Relaxed structures from a DFT study of In on Si's site at the Si core of the basal 90° Shockley partial in SiC (P63mc)

They can include metastable forms and reference structures, such as a clean host or a free molecule. Learned potentials proposed many of the starting structures, and made any amorphous part.

The defect in the dipole's cell (C448InSi447, charge +1), relaxed in r2SCAN:
896
Lattice="19.5304 -20.1947 -1.4829 17.7455 20.1947 1.5496 0 0 12.3107" pbc="T T T"
C 7.012 -2.978 -0.084
Si 5.334 -2.252 -0.103
C 19.101 -17.97 -0.029
Si 20.903 -17.345 -0.032
C 20.982 -15.452 -0.008
C 15.687 -15.424 -0.006
Si 17.465 -14.799 -0.003
Si 22.776 -14.828 -0.003
C 17.497 -12.908 0.016
C 22.813 -12.923 0.022
Si 15.736 -12.274 0.019
Si 21.041 -12.287 0.022
Si 26.388 -12.318 0.044
C 10.428 -10.412 0.026
C 15.734 -10.397 0.034
C 21.05 -10.393 0.04
C 26.399 -10.401 0.049
Si 13.962 -9.776 0.035
Si 19.271 -9.761 0.041
Si 24.618 -9.752 0.047
C 8.647 -7.947 0.006
Si 10.419 -7.353 0.039
C 31.822 -5.323 0.031
Si 6.935 -4.849 -0.032
Si 28.19 -4.62 0.036
C 33.75 -2.812 0.005
C 28.193 -2.654 0.008
Si 31.988 -2.165 -0.003
C 13.939 -7.9 0.052
C 19.247 -7.865 0.059
C 24.615 -7.836 0.06
C 29.979 -7.84 0.053
Si 15.694 -7.258 0.06
Si 21.02 -7.233 0.062
Si 26.402 -7.192 0.063
C 10.411 -5.506 0.062
C 15.641 -5.375 0.084
C 20.963 -5.341 0.083
C 26.392 -5.278 0.079
Si 12.137 -4.817 0.084
Si 17.389 -4.728 0.087
Si 22.731 -4.695 0.086
C 12.082 -2.933 0.131
C 17.272 -2.835 0.109
C 22.588 -2.797 0.128
Si 15.477 -2.219 0.121
Si 20.777 -2.193 0.118
Si 26.262 -2.13 0.131
C 15.253 -0.334 0.149
C 20.574 -0.303 0.132
Si 18.763 0.324 0.124
Si 10.319 -2.406 0.156
C 26.112 -0.203 0.243
Si 13.425 0.278 0.196
Si 24.032 0.419 0.155
C 9.895 -0.573 0.452
C 8.308 -0.557 1.101
C 4.439 -2.874 1.448
Si 7.89 -2.39 1.442
C 2.93 -0.318 1.415
C 29.657 -0.22 1.39
Si 4.76 0.293 1.366
C 4.937 2.183 1.431
Si 6.777 2.767 1.438
Si 18.25 -17.331 1.514
C 23.655 -15.473 1.532
C 18.327 -15.441 1.532
Si 14.836 -14.771 1.538
Si 20.111 -14.812 1.535
Si 7.766 -7.345 1.539
C 7.779 -5.492 1.521
C 31.015 -2.771 1.542
Si 2.716 -2.213 1.452
Si 34.681 -2.19 1.535
Si 29.223 -2.102 1.519
C 34.877 -0.292 1.499
Si 36.687 0.334 1.506
Si 31.459 0.389 1.479
C 31.587 2.276 1.52
Si 33.37 2.888 1.527
C 6.819 4.674 1.494
C 12.209 9.772 1.55
Si 10.432 10.427 1.543
C 15.802 12.308 1.53
C 21.1 12.286 1.534
Si 17.586 12.931 1.528
Si 22.871 12.891 1.535
Si 12.246 12.964 1.529
C 17.648 14.825 1.507
C 22.909 14.766 1.511
Si 14.108 15.479 1.508
Si 19.438 15.453 1.502
C 19.557 17.35 1.471
Si 17.816 17.995 1.474
C 14.856 -12.892 1.554
C 20.149 -12.914 1.556
C 25.487 -12.949 1.576
Si 13.092 -12.266 1.557
Si 18.383 -12.282 1.558
Si 23.712 -12.297 1.567
C 13.086 -10.403 1.571
C 18.386 -10.395 1.576
C 23.724 -10.392 1.582
Si 11.312 -9.801 1.568
Si 16.613 -9.764 1.578
Si 21.942 -9.755 1.582
Si 27.292 -9.757 1.592
C 11.3 -7.942 1.578
C 16.585 -7.876 1.596
C 21.928 -7.85 1.598
C 27.3 -7.83 1.599
Si 13.052 -7.295 1.593
Si 18.35 -7.243 1.601
Si 23.709 -7.21 1.601
Si 29.085 -7.189 1.59
C 13.017 -5.423 1.619
C 18.29 -5.356 1.622
C 23.67 -5.305 1.618
C 29.104 -5.254 1.58
Si 9.542 -4.915 1.602
Si 14.749 -4.752 1.627
Si 20.048 -4.716 1.625
Si 30.935 -4.679 1.568
Si 25.455 -4.648 1.621
Si 23.499 -2.171 1.649
C 10.509 2.084 1.647
C 15.936 2.202 1.646
C 21.254 2.233 1.636
Si 12.302 2.768 1.645
Si 17.696 2.839 1.635
Si 22.982 2.892 1.646
Si 28.161 3.04 1.572
C 12.236 4.67 1.602
C 17.613 4.727 1.608
C 22.92 4.77 1.607
C 28.179 4.875 1.552
Si 8.626 5.284 1.56
Si 14.019 5.329 1.601
Si 19.374 5.369 1.604
Si 24.658 5.447 1.601
Si 29.948 5.461 1.555
C 8.635 7.215 1.554
C 13.992 7.237 1.577
C 19.338 7.261 1.581
C 24.642 7.31 1.579
C 29.953 7.324 1.565
Si 12.204 7.859 1.568
Si 17.556 7.881 1.577
Si 22.865 7.904 1.579
Si 28.179 7.93 1.568
C 17.551 9.771 1.556
C 22.856 9.772 1.563
Si 15.776 10.405 1.55
Si 21.087 10.402 1.555
Si 26.396 10.387 1.567
C 9.557 -3.085 1.666
C 14.647 -2.86 1.657
C 19.919 -2.822 1.65
C 25.374 -2.732 1.672
Si 12.864 -2.26 1.679
Si 18.115 -2.204 1.651
C 17.917 -0.317 1.663
C 23.279 -0.276 1.685
Si 16.102 0.309 1.678
Si 21.428 0.345 1.659
C 26.433 2.402 1.651
C 12.575 -0.378 1.762
Si 10.703 0.186 1.891
Si 26.675 0.572 1.912
Si 7.492 0.208 2.748
C 5.618 -0.359 2.877
Si 28.852 0.559 2.878
Si 20.903 -17.345 3.047
Si 6.935 -4.849 3.046
C 7.011 -2.977 2.994
Si 5.334 -2.252 2.975
C 32.254 -0.271 3.013
Si 2.074 0.322 2.963
Si 34.052 0.348 3.042
C 7.684 2.104 2.968
C 2.239 2.213 2.985
Si 4.056 2.826 2.978
Si 5.929 5.33 3.034
C 14.983 14.838 3.048
C 20.291 14.809 3.045
Si 22.072 15.425 3.042
Si 16.785 15.463 3.043
C 16.903 17.363 3.02
C 19.103 -17.97 3.05
C 20.982 -15.452 3.07
C 15.689 -15.425 3.071
Si 17.465 -14.8 3.075
Si 22.776 -14.828 3.075
C 17.498 -12.908 3.093
C 22.813 -12.923 3.1
Si 15.737 -12.273 3.096
Si 21.041 -12.287 3.099
Si 26.388 -12.319 3.122
C 10.428 -10.411 3.104
C 15.734 -10.396 3.113
C 21.051 -10.392 3.116
C 26.398 -10.403 3.127
Si 13.962 -9.775 3.113
Si 19.272 -9.76 3.118
Si 24.619 -9.751 3.124
C 8.647 -7.947 3.084
C 13.939 -7.899 3.13
C 19.249 -7.863 3.136
C 24.616 -7.832 3.138
C 29.979 -7.837 3.128
Si 10.419 -7.353 3.116
Si 15.694 -7.258 3.138
Si 21.022 -7.231 3.14
Si 26.402 -7.187 3.138
C 10.411 -5.506 3.14
C 26.388 -5.261 3.149
C 31.822 -5.326 3.108
Si 28.185 -4.595 3.115
C 33.747 -2.816 3.077
C 28.183 -2.607 3.085
Si 31.981 -2.166 3.071
C 34.207 2.238 3.061
C 29.02 2.404 3.069
Si 9.544 2.691 3.138
Si 30.776 2.955 3.071
C 9.527 4.624 3.117
C 14.934 4.709 3.146
C 20.274 4.74 3.145
C 25.542 4.842 3.138
C 30.814 4.822 3.084
Si 11.319 5.293 3.131
Si 16.706 5.354 3.141
Si 22.024 5.391 3.143
Si 27.296 5.478 3.103
C 11.31 7.216 3.109
C 16.671 7.252 3.118
C 21.994 7.274 3.12
C 27.293 7.333 3.105
Si 9.53 7.859 3.094
Si 14.884 7.87 3.113
Si 20.216 7.888 3.117
Si 25.517 7.924 3.114
C 9.538 9.78 3.082
C 14.884 9.77 3.092
C 20.207 9.77 3.097
C 25.51 9.78 3.107
Si 13.106 10.41 3.086
Si 18.437 10.405 3.091
Si 23.736 10.393 3.099
C 13.131 12.323 3.069
C 18.459 12.3 3.07
C 23.739 12.264 3.079
Si 14.924 12.939 3.066
Si 20.235 12.921 3.068
C 15.64 -5.376 3.161
C 20.967 -5.337 3.159
Si 12.137 -4.817 3.162
Si 17.387 -4.728 3.164
Si 22.738 -4.693 3.162
C 12.082 -2.933 3.209
C 17.267 -2.836 3.186
C 22.621 -2.794 3.182
Si 10.319 -2.406 3.234
Si 15.474 -2.219 3.198
Si 20.789 -2.191 3.182
Si 26.233 -2.08 3.199
C 15.251 -0.334 3.225
C 20.591 -0.303 3.194
Si 18.77 0.324 3.193
C 13.243 2.17 3.197
C 18.605 2.216 3.175
C 23.867 2.266 3.184
Si 15.016 2.817 3.18
Si 20.353 2.855 3.173
Si 25.562 2.986 3.185
Si 13.424 0.278 3.273
Si 24.06 0.376 3.262
C 25.854 -0.216 3.359
C 9.895 -0.573 3.529
C 8.308 -0.558 4.178
C 29.633 -0.201 4.421
Si 4.759 0.293 4.445
C 4.438 -2.874 4.527
Si 7.89 -2.39 4.52
Si 2.716 -2.213 4.531
C 2.928 -0.317 4.494
Si 31.422 0.383 4.534
C 4.936 2.183 4.509
Si 6.777 2.767 4.516
C 19.56 17.35 4.549
C 18.006 19.892 4.528
Si 18.247 -17.332 4.592
C 23.655 -15.473 4.61
C 18.327 -15.442 4.61
Si 14.834 -14.774 4.612
Si 20.111 -14.812 4.612
C 14.855 -12.894 4.631
C 20.149 -12.914 4.633
Si 13.092 -12.266 4.633
Si 18.383 -12.282 4.635
Si 23.711 -12.297 4.644
C 13.087 -10.403 4.648
Si 11.312 -9.802 4.646
Si 7.766 -7.346 4.616
C 7.779 -5.492 4.599
Si 30.932 -4.673 4.642
C 31.011 -2.766 4.615
Si 34.685 -2.191 4.608
Si 29.217 -2.069 4.595
C 34.886 -0.294 4.583
Si 36.689 0.333 4.587
C 31.591 2.273 4.594
Si 33.366 2.884 4.603
Si 28.165 3.029 4.624
C 6.818 4.674 4.571
C 28.178 4.874 4.628
Si 8.626 5.284 4.638
Si 29.948 5.458 4.627
C 8.635 7.214 4.631
C 29.953 7.324 4.642
Si 12.204 7.859 4.646
Si 28.179 7.93 4.645
C 12.209 9.772 4.627
C 17.551 9.771 4.634
C 22.855 9.773 4.639
Si 10.431 10.428 4.62
Si 15.777 10.404 4.628
Si 21.087 10.402 4.633
Si 26.396 10.387 4.645
C 15.804 12.307 4.608
C 21.1 12.287 4.612
Si 17.587 12.93 4.605
Si 22.871 12.892 4.613
Si 12.247 12.963 4.606
C 17.649 14.823 4.585
C 22.909 14.767 4.589
Si 14.108 15.477 4.584
Si 19.439 15.452 4.579
Si 17.819 17.994 4.552
C 25.486 -12.949 4.654
C 18.386 -10.395 4.653
C 23.724 -10.392 4.659
Si 16.613 -9.764 4.655
Si 21.942 -9.756 4.66
Si 27.292 -9.756 4.668
C 11.3 -7.943 4.656
C 16.585 -7.875 4.674
C 21.927 -7.852 4.676
C 27.3 -7.83 4.672
Si 13.052 -7.295 4.671
Si 18.35 -7.243 4.678
Si 23.707 -7.211 4.681
Si 29.084 -7.185 4.664
C 13.017 -5.423 4.697
C 18.29 -5.356 4.698
C 23.665 -5.309 4.696
C 29.101 -5.247 4.651
Si 9.542 -4.915 4.68
Si 14.75 -4.751 4.705
Si 20.048 -4.715 4.701
Si 25.449 -4.65 4.696
C 9.557 -3.085 4.744
C 14.648 -2.859 4.736
C 19.921 -2.821 4.715
C 25.354 -2.746 4.7
Si 18.117 -2.203 4.722
Si 23.48 -2.163 4.729
C 17.919 -0.316 4.734
Si 21.414 0.34 4.744
C 10.509 2.084 4.725
C 15.936 2.202 4.722
C 21.245 2.232 4.714
C 26.43 2.396 4.714
Si 12.302 2.768 4.723
Si 17.696 2.838 4.711
Si 22.977 2.885 4.716
C 12.236 4.67 4.68
C 17.613 4.727 4.684
C 22.917 4.769 4.683
Si 14.019 5.329 4.679
Si 19.374 5.368 4.68
Si 24.654 5.448 4.672
C 13.992 7.237 4.655
C 19.338 7.26 4.658
C 24.639 7.312 4.655
Si 17.556 7.88 4.654
Si 22.864 7.905 4.655
Si 12.865 -2.26 4.758
C 12.575 -0.378 4.84
C 23.216 -0.277 4.772
Si 16.103 0.309 4.752
Si 10.704 0.186 4.969
Si 26.619 0.549 4.955
Si 7.492 0.208 5.825
Si 28.828 0.541 5.912
C 5.619 -0.359 5.955
Si 2.072 0.321 6.043
C 7.684 2.104 6.045
C 19.098 -17.971 6.129
Si 20.901 -17.346 6.125
C 20.981 -15.453 6.148
C 15.686 -15.426 6.148
Si 6.935 -4.849 6.123
C 7.011 -2.977 6.072
C 33.758 -2.817 6.146
Si 5.334 -2.252 6.053
Si 31.997 -2.164 6.133
C 32.242 -0.268 6.081
Si 34.039 0.349 6.115
C 2.238 2.212 6.064
C 34.205 2.238 6.138
C 29.008 2.392 6.135
Si 4.055 2.826 6.056
Si 30.768 2.945 6.136
Si 5.929 5.33 6.112
C 13.133 12.32 6.146
C 18.459 12.3 6.148
Si 14.924 12.938 6.143
Si 20.235 12.921 6.146
C 14.984 14.836 6.124
C 20.291 14.809 6.124
Si 22.072 15.425 6.12
Si 16.786 15.462 6.119
C 16.906 17.361 6.094
Si 17.463 -14.801 6.151
Si 22.776 -14.828 6.153
C 17.497 -12.909 6.171
C 22.812 -12.923 6.177
Si 15.736 -12.274 6.173
Si 21.041 -12.288 6.176
Si 26.388 -12.318 6.2
C 10.428 -10.412 6.182
C 15.734 -10.397 6.19
C 21.049 -10.394 6.193
C 26.399 -10.401 6.205
Si 13.962 -9.776 6.191
Si 19.271 -9.761 6.196
Si 24.618 -9.752 6.201
C 8.647 -7.948 6.161
C 13.939 -7.899 6.208
C 19.246 -7.866 6.214
C 24.615 -7.837 6.215
C 29.98 -7.841 6.2
Si 10.419 -7.353 6.194
Si 15.695 -7.258 6.216
Si 21.018 -7.234 6.218
Si 26.402 -7.19 6.212
C 10.411 -5.506 6.217
C 15.642 -5.375 6.239
C 20.96 -5.343 6.235
C 26.389 -5.278 6.217
C 31.825 -5.329 6.178
Si 12.138 -4.817 6.24
Si 17.389 -4.728 6.242
Si 22.728 -4.697 6.241
Si 28.182 -4.597 6.19
C 22.582 -2.8 6.249
C 28.18 -2.616 6.164
Si 9.544 2.691 6.216
Si 20.346 2.856 6.247
Si 25.556 2.994 6.237
C 9.527 4.624 6.195
C 14.935 4.709 6.223
C 20.271 4.742 6.222
C 25.538 4.85 6.208
C 30.811 4.817 6.159
Si 11.319 5.293 6.209
Si 16.707 5.353 6.219
Si 22.022 5.394 6.215
Si 27.295 5.479 6.174
C 11.31 7.216 6.187
C 16.671 7.251 6.196
C 21.993 7.276 6.196
C 27.293 7.334 6.182
Si 9.53 7.858 6.171
Si 14.884 7.87 6.191
Si 20.216 7.889 6.194
Si 25.517 7.923 6.191
C 9.538 9.779 6.158
C 14.884 9.769 6.17
C 20.207 9.771 6.175
C 25.51 9.78 6.184
Si 13.107 10.409 6.163
Si 18.437 10.405 6.169
Si 23.736 10.393 6.176
C 23.739 12.264 6.157
C 12.082 -2.933 6.287
C 17.275 -2.834 6.264
Si 10.319 -2.406 6.311
Si 15.479 -2.219 6.276
Si 20.774 -2.191 6.255
Si 26.194 -2.097 6.25
C 15.255 -0.334 6.302
C 20.562 -0.303 6.273
Si 18.76 0.324 6.272
Si 24.026 0.375 6.328
C 13.244 2.17 6.274
C 18.599 2.216 6.253
C 23.859 2.272 6.259
Si 15.017 2.817 6.258
C 25.816 -0.218 6.43
Si 13.426 0.278 6.351
C 9.896 -0.573 6.607
C 8.309 -0.558 7.256
C 29.622 -0.211 7.488
Si 4.759 0.293 7.522
C 4.438 -2.874 7.604
C 25.234 -2.826 7.632
Si 7.89 -2.39 7.597
Si 2.715 -2.213 7.608
C 2.93 -0.318 7.571
Si 31.402 0.384 7.595
C 4.936 2.183 7.586
Si 6.777 2.767 7.594
C 6.818 4.674 7.649
C 19.557 17.35 7.628
Si 17.815 17.994 7.63
C 18.002 19.892 7.61
Si 18.243 -17.333 7.67
C 23.655 -15.473 7.687
C 18.323 -15.443 7.688
Si 14.832 -14.775 7.688
Si 20.109 -14.813 7.69
C 14.854 -12.895 7.709
C 20.148 -12.915 7.711
C 25.486 -12.949 7.731
Si 13.092 -12.267 7.71
Si 18.382 -12.283 7.713
Si 23.711 -12.297 7.722
C 13.086 -10.404 7.726
C 18.386 -10.396 7.731
C 23.723 -10.393 7.737
Si 11.313 -9.802 7.723
Si 16.612 -9.764 7.733
Si 21.939 -9.76 7.737
Si 27.291 -9.753 7.747
C 11.301 -7.943 7.733
Si 7.766 -7.346 7.694
Si 13.053 -7.295 7.748
Si 29.087 -7.193 7.735
C 7.779 -5.492 7.677
C 29.113 -5.272 7.714
Si 25.422 -4.666 7.746
Si 30.94 -4.677 7.711
C 31.053 -2.774 7.667
Si 34.675 -2.191 7.687
Si 29.275 -2.095 7.65
C 34.863 -0.292 7.666
Si 36.679 0.334 7.668
C 31.584 2.271 7.667
Si 33.36 2.883 7.676
Si 28.161 3.038 7.678
C 28.179 4.879 7.702
Si 8.626 5.284 7.715
Si 24.655 5.447 7.746
Si 29.948 5.46 7.699
C 8.635 7.215 7.709
C 13.993 7.236 7.732
C 19.339 7.261 7.736
C 24.641 7.311 7.734
C 29.954 7.324 7.719
Si 12.204 7.859 7.724
Si 17.557 7.88 7.732
Si 22.865 7.904 7.733
Si 28.179 7.928 7.722
C 12.209 9.771 7.704
C 17.551 9.771 7.712
C 22.855 9.772 7.717
Si 10.432 10.426 7.695
Si 15.777 10.405 7.706
Si 21.087 10.402 7.711
Si 26.396 10.386 7.722
C 15.802 12.308 7.686
C 21.1 12.287 7.69
Si 17.586 12.931 7.684
Si 22.871 12.891 7.691
Si 12.247 12.962 7.68
C 17.648 14.825 7.663
C 22.909 14.766 7.667
Si 14.109 15.477 7.657
Si 19.438 15.453 7.658
C 16.585 -7.876 7.752
C 21.92 -7.86 7.754
C 27.298 -7.825 7.752
Si 18.349 -7.243 7.756
Si 23.698 -7.222 7.758
C 13.017 -5.423 7.774
C 18.291 -5.356 7.777
C 23.647 -5.335 7.773
Si 9.542 -4.915 7.758
Si 14.75 -4.751 7.782
Si 20.05 -4.715 7.78
C 9.557 -3.086 7.822
C 14.65 -2.859 7.813
C 19.929 -2.82 7.801
Si 12.866 -2.26 7.835
Si 18.122 -2.202 7.805
Si 23.466 -2.179 7.784
C 17.918 -0.315 7.817
C 23.184 -0.28 7.841
Si 16.103 0.309 7.833
Si 21.394 0.339 7.814
C 10.509 2.084 7.803
C 15.936 2.202 7.802
C 21.237 2.234 7.79
C 26.425 2.431 7.767
Si 12.303 2.768 7.801
Si 17.696 2.838 7.79
Si 22.964 2.901 7.781
C 12.236 4.67 7.758
C 17.613 4.727 7.763
C 22.913 4.778 7.757
Si 14.019 5.329 7.756
Si 19.374 5.369 7.758
C 12.576 -0.377 7.917
Si 10.704 0.186 8.046
Si 26.573 0.591 7.982
Si 7.492 0.208 8.903
Si 28.771 0.545 8.935
C 5.619 -0.359 9.032
C 7.011 -2.978 9.149
Si 5.334 -2.252 9.131
Si 2.073 0.321 9.118
C 7.684 2.104 9.123
C 2.238 2.212 9.141
Si 4.055 2.826 9.133
C 19.099 -17.971 9.205
Si 20.901 -17.345 9.202
C 20.981 -15.453 9.225
C 15.682 -15.425 9.227
Si 17.462 -14.8 9.23
Si 22.776 -14.828 9.23
C 17.496 -12.909 9.249
C 8.647 -7.948 9.239
Si 6.935 -4.85 9.201
C 33.742 -2.81 9.234
C 28.436 -2.717 9.214
Si 31.973 -2.169 9.22
C 32.183 -0.267 9.174
Si 34.022 0.351 9.202
C 34.194 2.238 9.217
C 28.998 2.384 9.201
Si 30.759 2.946 9.201
C 30.807 4.814 9.235
Si 5.929 5.33 9.189
Si 9.53 7.86 9.248
C 9.537 9.782 9.236
C 14.883 9.77 9.248
Si 13.106 10.411 9.241
Si 18.437 10.405 9.247
C 13.13 12.324 9.225
C 18.458 12.301 9.226
C 23.739 12.263 9.235
Si 14.922 12.941 9.222
Si 20.235 12.921 9.224
C 14.98 14.84 9.203
C 20.291 14.809 9.201
Si 22.071 15.425 9.197
Si 16.783 15.464 9.198
C 16.899 17.364 9.175
C 22.812 -12.924 9.255
Si 15.735 -12.275 9.251
Si 21.04 -12.289 9.254
Si 26.388 -12.318 9.277
C 10.428 -10.412 9.259
C 15.734 -10.398 9.268
C 21.049 -10.396 9.272
C 26.399 -10.402 9.282
Si 13.962 -9.776 9.268
Si 19.271 -9.761 9.274
Si 24.62 -9.751 9.28
C 13.939 -7.9 9.285
C 19.246 -7.865 9.292
C 24.616 -7.835 9.293
C 29.978 -7.838 9.281
Si 10.42 -7.353 9.271
Si 15.695 -7.258 9.293
Si 21.019 -7.234 9.296
Si 26.4 -7.171 9.293
C 10.411 -5.506 9.295
C 15.642 -5.375 9.317
C 20.963 -5.341 9.315
C 31.819 -5.32 9.263
C 26.387 -5.238 9.303
Si 12.138 -4.817 9.317
Si 17.389 -4.728 9.32
Si 22.736 -4.702 9.32
Si 28.23 -4.618 9.258
C 17.273 -2.835 9.342
C 22.621 -2.8 9.349
Si 20.793 -2.191 9.344
In 26.335 -2.109 9.331
C 18.601 2.216 9.334
C 23.834 2.302 9.33
Si 9.544 2.691 9.294
Si 15.017 2.817 9.336
Si 20.348 2.856 9.326
Si 25.549 2.994 9.298
C 9.527 4.624 9.273
C 14.935 4.709 9.302
C 20.273 4.742 9.302
C 25.54 4.846 9.291
Si 11.319 5.294 9.287
Si 16.707 5.354 9.297
Si 22.022 5.395 9.295
Si 27.299 5.473 9.25
C 11.31 7.216 9.264
C 16.671 7.252 9.274
C 21.994 7.276 9.276
C 27.295 7.329 9.262
Si 14.884 7.87 9.268
Si 20.216 7.889 9.272
Si 25.518 7.921 9.269
C 20.207 9.771 9.253
C 25.511 9.778 9.262
Si 23.736 10.392 9.254
C 12.082 -2.933 9.364
Si 10.319 -2.406 9.389
Si 15.478 -2.219 9.354
C 15.254 -0.334 9.382
C 20.574 -0.301 9.363
Si 13.425 0.278 9.429
Si 18.764 0.323 9.356
Si 23.952 0.418 9.38
C 13.244 2.17 9.352
C 25.723 -0.024 9.466
C 9.896 -0.573 9.685
C 8.309 -0.558 10.334
C 2.93 -0.318 10.648
C 29.393 -0.199 10.612
Si 4.76 0.293 10.599
Si 18.247 -17.331 10.746
C 4.438 -2.874 10.682
Si 7.89 -2.39 10.675
Si 2.716 -2.213 10.686
C 34.872 -0.292 10.735
Si 36.684 0.333 10.74
Si 31.402 0.416 10.698
C 4.937 2.183 10.664
Si 6.778 2.767 10.671
C 6.819 4.674 10.727
C 17.647 14.825 10.741
C 22.909 14.766 10.745
Si 14.105 15.481 10.739
Si 19.438 15.453 10.735
C 19.556 17.35 10.705
Si 17.815 17.995 10.708
C 18.004 19.891 10.684
C 23.655 -15.473 10.765
C 18.325 -15.442 10.765
Si 14.834 -14.775 10.77
Si 20.11 -14.812 10.768
C 14.852 -12.896 10.787
C 20.148 -12.915 10.789
C 25.487 -12.948 10.809
Si 13.09 -12.267 10.789
Si 18.383 -12.282 10.791
Si 23.712 -12.297 10.799
C 13.086 -10.405 10.803
C 18.386 -10.395 10.809
C 23.724 -10.392 10.814
Si 11.312 -9.802 10.801
Si 16.613 -9.764 10.81
Si 21.94 -9.759 10.815
Si 27.291 -9.753 10.823
C 11.301 -7.943 10.811
C 16.585 -7.876 10.829
C 21.923 -7.857 10.831
C 27.298 -7.825 10.828
Si 7.766 -7.346 10.771
Si 13.053 -7.295 10.826
Si 18.35 -7.243 10.834
Si 23.702 -7.219 10.834
Si 29.087 -7.194 10.823
C 7.779 -5.492 10.754
C 29.11 -5.271 10.815
Si 9.542 -4.915 10.835
Si 30.933 -4.672 10.803
C 31.032 -2.752 10.792
Si 34.676 -2.19 10.766
Si 29.233 -2.121 10.758
C 31.566 2.284 10.75
Si 33.362 2.888 10.756
Si 28.178 3.02 10.755
C 12.236 4.67 10.835
C 17.613 4.727 10.841
C 22.915 4.78 10.843
C 28.18 4.86 10.784
Si 8.626 5.284 10.793
Si 14.019 5.329 10.834
Si 19.374 5.369 10.837
Si 24.657 5.447 10.828
Si 29.948 5.456 10.777
C 8.635 7.215 10.787
C 13.992 7.237 10.81
C 19.339 7.261 10.814
C 24.642 7.31 10.812
C 29.952 7.32 10.797
Si 12.204 7.859 10.801
Si 17.556 7.881 10.81
Si 22.865 7.903 10.812
Si 28.179 7.929 10.8
C 12.209 9.772 10.782
C 17.551 9.772 10.789
C 22.856 9.772 10.796
Si 10.432 10.428 10.774
Si 15.776 10.406 10.783
Si 21.087 10.401 10.789
Si 26.397 10.386 10.8
C 15.802 12.309 10.764
C 21.1 12.286 10.767
Si 17.586 12.932 10.761
Si 22.871 12.891 10.768
Si 12.244 12.966 10.761
C 13.017 -5.423 10.852
C 18.291 -5.356 10.855
C 23.654 -5.327 10.853
Si 14.75 -4.751 10.86
Si 20.05 -4.716 10.858
Si 25.428 -4.652 10.88
C 9.557 -3.086 10.899
C 14.649 -2.859 10.891
C 19.929 -2.82 10.88
Si 12.865 -2.26 10.912
Si 18.121 -2.203 10.882
Si 23.476 -2.178 10.915
C 17.918 -0.316 10.898
C 23.219 -0.273 10.941
Si 16.103 0.309 10.912
Si 21.403 0.343 10.91
C 10.509 2.084 10.88
C 15.936 2.202 10.88
C 21.245 2.235 10.874
C 26.439 2.428 10.873
Si 12.302 2.768 10.878
Si 17.696 2.839 10.869
Si 22.968 2.908 10.864
C 12.576 -0.378 10.995
Si 26.357 0.635 10.966
C 25.25 -2.801 11.062
Si 10.704 0.186 11.124
Si 7.492 0.208 11.981
C 5.619 -0.359 12.11
C 32.22 -0.262 12.234
Si 2.074 0.321 12.195
Si 29.039 0.574 12.208
C 7.684 2.104 12.201
C 2.239 2.212 12.218
Si 4.056 2.826 12.211
Si 34.041 0.352 12.267
C 34.199 2.24 12.292
C 28.983 2.378 12.309
Si 30.78 2.956 12.305
C 30.802 4.815 12.318
Si 5.929 5.331 12.267
Si 27.302 5.477 12.332
C 11.31 7.216 12.342
C 27.296 7.331 12.337
Si 9.53 7.86 12.326
Si 14.883 7.87 12.346
Si 25.518 7.922 12.347
C 9.537 9.782 12.314
C 14.883 9.77 12.325
C 20.207 9.771 12.331
C 25.511 9.778 12.34
Si 13.106 10.411 12.319
Si 18.437 10.405 12.325
Si 23.737 10.392 12.332
C 13.13 12.324 12.302
C 18.459 12.301 12.303
C 23.739 12.263 12.312
Si 14.922 12.941 12.299
Si 20.235 12.921 12.302
C 14.98 14.841 12.281
C 20.291 14.809 12.279
Si 22.072 15.425 12.275
Si 16.783 15.464 12.276
C 16.899 17.364 12.252
C 13.244 2.17 12.43
C 18.603 2.217 12.412
C 23.874 2.287 12.409
Si 9.544 2.691 12.371
Si 15.016 2.817 12.414
Si 20.35 2.858 12.407
Si 25.573 3.004 12.432
C 9.527 4.624 12.35
C 14.934 4.709 12.379
C 20.273 4.742 12.381
C 25.546 4.848 12.371
Si 11.319 5.294 12.364
Si 16.706 5.354 12.375
Si 22.023 5.395 12.378
C 16.671 7.252 12.352
C 21.994 7.276 12.355
Si 20.216 7.889 12.35
C 18.005 19.891 13.76
